{"compound": "chalcopyrite BeSiAs2", "method": "HSEsol", "theoretical band gap [eV]": 1.60}